Simulation summary

Crystal  Symmetry  Case  Theory  Computed Eg [eV]
MgPd5Zn2  I4/mmm  (100) surface, 6.1 Å film  DFT-HSE06  0.00
Pd8Au3  -  (100) slab, film thickness ~8 Å, {510}-oriented with respect to the parent cubic axes, Pt in place of the outermost Pd  HSEsol  0.00